Task: estimate the HSE06 hybrid DFT result for lanthanum on the hafnium site in an amorphous HfO<sub>2</sub>/amorphous SiO<sub>2</sub> stack between TiN(001) electrodes with 1.7 excess oxygen atoms per nm² (8.7 Å from the electrode's outer plane at interface 1 (with the amorphous HfO2) and 3.5 Å from the boundary between the oxides, in the amorphous HfO2, at a site bonded to 7 O, 8.6×10¹³ per cm²) (remark: one site in one model).
Answer: defect charge state in electronic equilibrium with the electrode -1 e, defect-induced gain in Bader electrons of the electrode -0.43, minimum bond length at the La atom (La–O bond) 2.290 Å and Bader partial charge of La 2.16 e

Q: What does r²SCAN with half a core hole give for an O atom (neighbours Ga at 1.85 Å (which has 4 O), In at 2.16 Å (5 O), In at 2.24 Å (3 O); 3.08 Å from the defect) at an O vacancy (charge 0; the missing O was bonded to 3 In; nearest metals In at 1.6 Å, In at 2.2 Å, In at 2.6 Å, In at 2.8 Å and Ga at 3.0 Å) in amorphous In-Ga-O with In:Ga = 3:1 (1 eV smearing, energy calibration from the experimental ZnO peak position) (remark: such values missed their lab check; a learned potential made the glass)?
A: The O K-edge absorption onset at a cross section of 0.25 Mb is 531.56 eV, the centroid energy of the O K-edge absorption spectrum between 528 and 548 eV is 538.18 eV, the energy of the 1st of 3 peaks in the oxygen K-edge X-ray absorption spectrum is 534.4 eV, the O K-edge absorption peak energy (2nd of 3 peaks) is 537.9 eV and the energy of the 3rd of 3 peaks in the O K-edge XAS spectrum is 541.6 eV.

Q: What does r²SCAN on r²SCAN+rVV10 geometries give for a surface O atom (bonded to Hf, and to Hf of the adsorbate; level with the adsorbate-free surface's top heavy atom) beside the adsorbed product of the step O-Hf(C5H5)(NMe2)2* + H2O → O-Hf(C5H5)(NMe2)(OH)* + HNMe2 (earlier: HfCp(NMe2)3 binds at O-H and loses NMe2 as HNMe2) on a-HfO<sub>2</sub> with OH coverage of 6.7 nm⁻² (adsorption density 0.84 nm⁻²) (remark: one small patch, and a learned potential made the glass; the product may have lower forms)?
A: The Q<sub>Bader</sub> of O (ground state) is -1.24 e and the final-state Bader charge of O, including the core-hole charge is -0.74 e.

Q: What does r²SCAN-D4/SMD//B3LYP-D4 give for the aqueous cleavage of the Ge-Ge bond of GeH2(GeH3)-GeH3 (a cluster model of germanium) by HF (1 further explicit water, etchant at 1 mol/L, direct path with no adduct) (remark: this method missed its lab check; the change with temperature is unreliable; ωB97M-V's barriers for Ge and SiGe are far above those from measured etch rates)?
A: The log10 of the per-bond transition state theory rate in s⁻¹ at 80 °C in 1 M etchant is -16.2.

Task: estimate the PW6B95-D3(BJ)//ωB97X-D3(BJ) result for the gas-phase protolysis Al(C2H5)2(NH2) + NH3 → Al(C2H5)(NH2)2 + C2H6.
Answer: ΔH<sub>rxn</sub> at 298 K -99.0 kJ/mol

Q: What does r2SCAN meta-GGA give for Hf on Y's site next to Si on Y's site in cubic Y2O3 in Ia-3 (charge 0, C1 symmetry, local vibrational mode: the 3rd highest of 3) (remark: its lab check passed, but had no case like this)?
A: The mode frequency (harmonic) is 705 cm^-1 and the wavenumber ν̃ in the harmonic approximation (Si-30 replacing Si-28 on the defect's Si site) is 700 cm^-1.

Q: What does r²SCAN+rVV10 give for the band of the Si-O stretch of OH bonded to Si (mixed with the bend of OH bonded to Si; motion of the slab's own bonds; the lower in wavenumber of 2 such; 2 modes per cell) at the reacting site after the step O-HfBr3* + H2O → O-HfBr2(OH)* + HBr (earlier: HfBr4 binds at O-H and loses Br as HBr) on α-cristobalite SiO<sub>2</sub>(101) with a single-silanol density of 4.9 nm⁻² (supercell cross-section 1.6 nm²) (remark: the product may have lower forms)?
A: The average length of the stretching bonds is 1.636 Å, the longitudinal Cartesian force constant between the bonded atoms is 25.1 eV/Å² and the share of the assigned vibration in the band is 58 %.

Task: estimate the RPBE on rescaled r²SCAN geometries result for the point defect O<sub>i</sub> in divanadium nitride in P-31m (minimum-energy position, for H<sub>2</sub>O decomposing to dissolved O and free H<sub>2</sub>) (remark: not checked against measurements).
Answer: E<sub>sol</sub> (no ZPE) 0.72 eV and ZPE-corrected solution energy (ZPE from r2SCAN) 0.52 eV